Computed values

Within r2SCAN meta-GGA, the (11-20) surface plane of TaSiC2 (R3m) (slab thickness = 4.8 Å) is found to have an E_vac − E_F of 4.43 eV.
The (010) surface plane of V2HfTa2C5 (Imm2) (slab thickness = 8.8 Å) was studied in DFT (PBEsol), where its E_vac − E_F equals 3.91 eV.
The (100) surface plane of ordered Hf0.5Zr0.5Si (Pmn21) (slab thickness = 5.6 Å) was studied in DFT (PBE), where its E_vac − E_F equals 3.76 eV.
The (110) surface plane of galena (PbS) (slab thickness = 10.6 Å) was studied in DFT (PBE), where its E_vac − E_F equals 4.30 eV. Experimentally, PbS (Fm-3m) has a work function of 4.8 eV.